Calculated properties

1. Rh(CO)₂(acac) adsorbed on the (111) facet of Rh, acac: acetylacetonate: rev-vdW-DF2 minimum Rh-Rh bond length between adsorbate and surface 2.50 Å, d_min(C–Rh), adsorbate C to surface Rh 1.94 Å, d_min(O–Rh), adsorbate O to surface Rh 2.25 Å, longest C-C bond length in the adsorbate 1.51 Å, longest rhodium-oxygen bond length in the adsorbate 2.19 Å, longest carbon-oxygen bond length in the adsorbate 1.34 Å